When substitutional W on the Ga site (W_Ga) in monoclinic Ga2O3 (Ga site in a shell of 6 O, mean radius 2.00 Å, charge states +3 and +2 with net moments of 0 μB and 1 μB respectively) is calculated with DD-r²SCAN (remark: the host also self-traps holes; such values missed their lab check), the emission FWHM at 0 K for hole capture in charge state +2 is 0.55 eV.
We ran r²SCAN+rVV10 on the reaction Zr* + 4 F* + CH3OH(g) → ZrF3(OCH3)(g) + HF(g) at the added Zr atom (originally bonded to 6 F) on β-ZrF4(100) with one extra ZrF4 unit (1.54 nm² supercell) (remark: this method missed its lab check on which materials etch) and found that its ΔE_overall per atom removed is 2.41 eV.
When the reaction NiCl⁻(g) → Ni(g) + Cl⁻(g) is calculated with ωB97M-V//ωB97X-D3(BJ) (remark: not checked against measurements; the double hybrid and the other functionals disagree; a ground state's spin is unsure), the ΔE of dissociation at 0 K is 1.76 eV.
When one H2 molecule in non-crystalline TiSi2O6 (lowest-energy interstitial site of one cell, centre 3.13 Å from the nearest pristine host atom, shortest contact with the host H···O 2.84 Å) is calculated with r²SCAN on r²SCAN+rVV10 geometries (remark: not checked against measurements; a learned potential made the glass), the binding energy of the dissolved species in the host (free gas as zero, negative if bound) is -0.06 eV.
When the electron-induced dipolar dissociation of gaseous IrF2Cl2 into F⁻ and IrFCl2⁺ is calculated with B2GP-PLYP-D3(BJ)//ωB97X-D3(BJ) (remark: not checked against measurements; a ground state's spin is unsure), the thermochemical threshold Eth(0 K) is 9.62 eV.
We ran ωB97X-D3(BJ) on gaseous GeF3(NH2)⁺ (doublet, cation of: aminotrifluorogermane) and found that its ZPE correction is 0.867 eV, its lowest harmonic frequency is 26 cm⁻¹ and its highest vibrational frequency in the harmonic approximation is 3512 cm⁻¹.
We ran HSE06 on substitutional Cr on the Si site (Cr_Si) in sinoite (Si2N2O) (charge-state-specific ground-state geometry) (remark: the supercell may bias an open shell's anisotropy; not checked against measurements) and found that its lowest principal elastic dipole moment at charge -2 and EF = Ev (positive sign: defect expands the lattice) is 9.9 eV, its P2 (principal elastic dipole components ordered P1 ≤ P2 ≤ P3, positive = expansive), q = -2, EF = E_VBM is 12.5 eV and its P1 in the -2 charge state for EF = Ev (elastic dipole principal values ordered P1 ≥ P2 ≥ P3, positive for dilatation of the crystal) is 21.5 eV.
We ran HSE06 on substitutional Se on the O site (Se_O) in baddeleyite (ZrO2) (charge-state-specific ground-state geometry) (remark: the supercell may bias an open shell's anisotropy; not checked against measurements) and found that its slope of defect formation energy vs. (001) biaxial tensile strain, charge state -1, Fermi level at VBM is -385 meV/% and its slope of defect formation energy vs. tensile strain, uniaxial stress along [100], charge -1, Fermi level at the valence band edge is -68 meV/%.
When perovskite-type BaZrO3 ((001) film at +3% biaxial strain, space group Ima2) is calculated with r²SCAN+rVV10 (remark: not checked against measurements; its symmetry isn't settled), the effective coordination number of Zr is 5.9, the maximum displacement of zirconium atoms from their ideal sites is 0.01 Å and the maximum displacement of oxygen atoms from their ideal sites is 0.12 Å.
We ran r²SCAN-D4//ωB97X-D3(BJ) on loss of the allyl radical from gaseous Zn(C3H5) (remark: not checked against measurements) and found that its bond dissociation energy (BDE) at 0 K is 0.11 eV.
When tricarbonyl(1,3-cyclohexadiene)ruthenium adsorbed on methylated a-SiO2 slab modeling SiOCH, bearing 2.8 Si-CH3 groups and 1.4 OH groups per nm² (surface cell area 1.45 nm²) is calculated with r²SCAN+rVV10 (remark: not checked against measurements; one patch of a glass that a learned potential made; the slab may have a lower form), the adsorption energy for molecular (undissociated) adsorption, negative if favorable is -0.68 eV.
We ran r²SCAN+rVV10 on the band of the C-H stretch of CH3 bonded to N (the higher in wavenumber of 2 such; 2 modes per cell) at the reacting site after the step Ge-H* + SiMe3(NMe2) → Ge-NMe2* + SiHMe3 on H–Ge(100)(2×1) with one Ge–H bond per dimer atom (1.3 nm² surface cell) (remark: the product may have lower forms) and found that its mean internuclear distance r of the bonds taking part in the stretch is 1.097 Å and its axial component of the bond's Cartesian interatomic force constant is 28.5 eV/Å².
When the aqueous cleavage of the B-N bond of B(OH)2-NHBH2 (a cluster model of boron nitride) by HF2⁻ (3 further explicit waters, etchant at 1 mol/L, associative path) is calculated with ωB97M-V/SMD//B3LYP-D4 (remark: this method missed its lab check), the electronic energy ΔE of the prereaction complex referenced to the free reactants is -41.0 kJ mol⁻¹, the ΔE‡_el (separated reactants → TS1, B-F bond formation) is -6.9 kJ mol⁻¹, the electronic energy of formation of the first intermediate (adduct) from the isolated reactants is -35.4 kJ mol⁻¹, the electronic energy change from the isolated reactants to transition state 2 (hydrogen transfer) is 7.2 kJ mol⁻¹, the E_elec rel. to isolated reactants (2nd intermediate, adduct) is -8.1 kJ mol⁻¹ and the electronic energy of the boron–nitrogen bond cleavage transition state (TS3) referenced to the infinitely separated reactants is -9.3 kJ mol⁻¹.
When a recoiling Al atom in AlN in P63mc (wurtzite structure, bonded to 4 N, 192-atom cell at 0 K, kicked along [-0.51 0.89 -0.38 -1], 42° from pointing at a bonded neighbour, on a line that passes 0.5 Å from the N atom 4.3 Å ahead, one trajectory after a recoil of 51.4 eV) is calculated with PBEsol on r²SCAN geometries (remark: not checked against measurements), the trajectory's peak potential energy above that of the defect-free crystal is 34.23 eV.
When gaseous Cu(allyl)2⁻ (singlet, rearranged, anion of: bis(allyl)copper) is calculated with ωB97X-D3(BJ), the Hirshfeld charge on Cu is 0.22 e.
When a surface Ti atom (bonded to H and 5 N; 0.1 Å below the adsorbate-free surface's top heavy atom; one of 2 alike) beside intact adsorbed SiH4 on bare TiN(100) surface (adsorbed at an areal density of 0.86/nm²) is calculated with PBEsol ΔSCF on r²SCAN+rVV10 geometries (remark: its lab check passed, but had no case like this; its calibration, in a metal, may not carry over), the BE(Ti 2p3/2) relative to the Fermi edge with single-line experimental calibration is 454.81 eV.
When a Hf atom (bonded to 4 I, and to 2 O of the surface) of intact adsorbed HfI4 on Mo(110) with half a monolayer of O adsorbed at three-fold hollows in a (2×1) pattern (adsorbed at an areal density of 0.89/nm²) is calculated with r²SCAN+rVV10, the shortest Hf–I bond length is 2.75 Å, the longest Hf–I bond is 3.02 Å, the shortest Hf–O bond length to the surface is 2.01 Å, the max. Hf-O bond length (adsorbate-substrate) is 2.02 Å and the height above the topmost non-hydrogen atom of the adsorbate-free surface is 1.5 Å.
When substitutional Bi on the Si site (Bi_Si) in alpha-Si3N4 in P31c, #159 (at the 6c position, 4 × N at ⟨d⟩ = 1.74 Å) is calculated with r2SCAN, the Q_Bader(Bi), q = +1 is 2.17 e, the Q_Bader(Bi), q = -1 is 1.66 e, the Q_Bader(Bi), q = -3 is 0.71 e, the Q_Bader(Bi), q = -4 is 0.48 e and the Q_Bader(Bi), q = -5 is 0.15 e.
We ran LDA on P42/nmc tetragonal ZrO2, Ba on 3.12% of cation sites, compensating O vacancies on 1.56% of O sites (cell and ions relaxed to zero stress, single Zr31BaO63 SQS cell) (remark: the same calculation in r2SCAN+rVV10 missed its lab check) and found that its energy relative to the polar orthorhombic Pca2_1 phase is 12.4 meV per formula unit.
We ran r²SCAN + Landauer transport on Cl at the Σ7 (111) twist grain boundary in fcc Cu (on Cu sites, solute coverage 2.58 atoms/nm²) (remark: this method missed its lab check on pure metals' clean boundaries; the solute changed the boundary's structure; may not be converged) and found that its change in specific resistance relative to the clean grain boundary is 0.332 fΩ m², its resistance-area product is 0.436 fΩ m², its 1 − T̄ (T̄ = mean electron transmission probability) is 32.7 % and its Landauer conductance per unit cross-sectional area is 0.7498 ×10¹⁵ S/m².
When the Ti(CH3)I3···Al(CH3)2I product complex formed by gas-phase ligand exchange between TiI4 and Al(CH3)3 (spin multiplicity 1) is calculated with r²SCAN-D4//ωB97X-D3(BJ) (remark: not checked against measurements), the enthalpy relative to the separated reactants at 298 K is -33.5 kJ mol⁻¹.
When an excess La atom dissolved in methylated organosilicate (SiCOH), one –CH3 per Si (q = +2, EF = Eg/2 above the VBM, average of the lowest-energy sites of all cells) is calculated with r2SCAN (remark: not checked against measurements; the glass is a bond-switching model), the E_sol vs. bulk La is 1.04 eV and the incorporation energy relative to an isolated La atom is -2.89 eV.
We ran harmonic transition-state theory on r²SCAN+rVV10//rev-vdW-DF2 on I transfer from adsorbed SiBrI to the Si/Ti-terminated C54-TiSi2(131) surface (unit cell with a < b < c) to give SiBr* and I* (remark: the same calculation in rev-vdW-DF2 missed its lab check on barriers; a bond is so stretched that an adsorbate may be little more than its pieces; a lower path, on which other bonds change too, may exist; the barrier may be far too high, as the path may not begin at the reactant's lowest pose; the path may not begin at the reactant's pose) and found that its 200 °C forward rate constant, log10(k/s⁻¹) is -1.1, its 300 °C forward rate constant, log10(k/s⁻¹) is 1.4 and its 400 °C forward rate constant, log10(k/s⁻¹) is 3.1.
When the RhCl(CO)⁺ + CO + 2e⁻ channel in electron ionization of gas-phase RhCl(CO)2 is calculated with r²SCAN-D4//ωB97X-D3(BJ) (remark: not checked against measurements; an electronic state is unsure), the thermochemical threshold Eth(0 K) is 11.30 eV.
We ran RPBE-D3//r²SCAN+rVV10 on ZrCl4 on clean GaAs(110) (coverage 0.74 × 10¹⁴ cm⁻², molecular state) (remark: the same calculation in r2SCAN+rVV10 missed its lab check) and found that its electronic adsorption energy ΔE_ads, exothermic negative is -0.87 eV.
When the dissociation of C2H5F into CH3CHF and H in the gas phase (parent molecule: fluoroethane) is calculated with r²SCAN-D4//ωB97X-D3(BJ) (remark: not checked against measurements), the bond dissociation energy (BDE) at 0 K is 3.94 eV.
When the P interstitial (P_i) in 4H-SiC is calculated with r2SCAN, the shortest P–C bond length, q = +3 is 1.81 Å, the shortest P–C bond length, q = +1 is 1.78 Å and the shortest P–C bond length, q = -1 is 1.75 Å.
We ran CCSD(T)//ωB97X-D3(BJ) on the dissociation of MoF3Cl2 into MoF2Cl2 and F in the gas phase (remark: not checked against measurements; some of this molecule's thresholds have a large triples correction) and found that its bond dissociation energy (BDE) at 0 K is 3.70 eV.
When the gas-phase reaction Pt(iPrCp)2 → Pt(iPrCp) + iPrCp is calculated with a collision-limit estimate on CCSD(T)//PBE0-D3(BJ) (remark: not checked against measurements), the upper-bound log10 k(p→∞) at 200 °C, with k in s⁻¹ is -16.7, the upper-bound log10 k(p→∞) at 300 °C, with k in s⁻¹ is -9.9 and the upper-bound log10 k(p→∞) at 400 °C, with k in s⁻¹ is -5.2.
When the Co(CH2CCH2)(CO)3/Co(0001) adsorption system is calculated with rev-vdW-DF2, the adsorbate net charge from Bader charge analysis is -1.79 e, the Δφ on adsorption at 1.33 nm² per adsorbate is -0.10 eV and the highest-frequency harmonic mode of the adsorbate is 3096 cm⁻¹.
When SnO2:Ta (P42/mnm, 6.25% of the Sn sublattice, [Ta] = 1.7×10²¹ cm⁻³) (periodically repeated neutral dopants, lattice constants fixed at the undoped r2SCAN values, no SOC) is calculated with TASK on r²SCAN geometries (remark: the same calculation in HSE06 missed its lab check; dopant states pin the Fermi level, so the carrier count is an estimate), the BM shift (undoped host, RBA, same electron density n) is 1.485 eV, the optical effective mass for the same electron doping modeled by a rigid Fermi-level shift in the undoped host is 0.424 mₑ and the unscreened plasmon energy of the undoped host at matched electron density in the rigid-band approximation (RBA) is 2.04 eV.
When an O atom (neighbours Ga at 1.91 Å (which has 4 O), Zn at 1.94 Å (3 O), Zn at 2.02 Å (3 O), Zn at 2.21 Å (6 O); 3.03 Å from the defect) at an O vacancy (charge 0; the missing O was bonded to 1 In, 1 Ga and 2 Zn; nearest metals Ga at 1.5 Å, In at 1.9 Å, Zn at 2.2 Å, Zn at 2.5 Å and In at 3.5 Å) in a-InGaZnO4 cooled at a rate of 270 × 10¹² K/s (broadening = 1 eV, energy calibrated to expt. ZnO peak) is calculated with LAK with a full core hole on r²SCAN geometries (remark: such values missed their lab check; a learned potential made the glass), the photon energy at which the O K-edge absorption cross section first reaches 0.25 Mb is 532.08 eV, the spectral centroid Ec of the oxygen K-edge absorption in the range 528 to 548 eV is 538.42 eV, the location of the 1st of 3 maxima in the O K-edge absorption cross-section is 533.2 eV, the absorption peak position E_peak at the O K edge (peak 2 of 3) is 535.8 eV and the position of the 3rd of 3 oxygen K-edge X-ray absorption peaks is 537.6 eV.